LaScSb (space group I4/mmm, #139), element: F
functional: r2SCAN+rVV10
calculated band gap once filled with F: 0.00 eV